Computed values

When the carbon–carbon complex (C_Si–C_Si) in 3C-carborundum (space group F-43m) (3C polytype, charge +1, spin 1/2, about Cs symmetry, nucleus: C with 4 Si at 1.88 to 1.89 Å, 2.93 Å from the atom with the most spin, mean of 2 alike) is calculated with HSE06, the principal ¹³C hyperfine coupling constant of smallest magnitude is 10.4 MHz, the intermediate-magnitude principal value of the ¹³C hyperfine tensor is 10.7 MHz, the ¹³C hyperfine tensor eigenvalue with the largest absolute value is 22.4 MHz and the core-polarization correction to the ¹³C Fermi-contact hyperfine coupling is -3.94 MHz.